WC gives γ-HFeO<sub>2</sub> [Cmcm] (under 10 GPa) (remark: not the ground state) a net spin moment of 0.93 μ_B/atom.